Simulation summary

Formula & Space group & Case & Functional & Remark & Result \\
\hline
BaCu$_{2}$Se$_{2}$ & Pnma & Mg replacing Cu, Wyckoff site 4c, atomic coordinates 0.06, 0.25, 0.89 & r2SCAN with HSE06 band edges & further charges may be stable & transition level above valence band (+1/0) 1.68 eV; transition level below conduction band (+1/0) 0.01 eV \\
Ruddlesden–Popper BaLa$_{2}$In$_{2}$O$_{7}$ & - & (100) facet, terminated by a half-occupied layer of O over 2 O & r²SCAN & - & mean surface energy 1.14 J/m²; empty surface states below conduction bottom 0.57 eV; mean tensile surface stress averaged over directions 0.4 N/m \\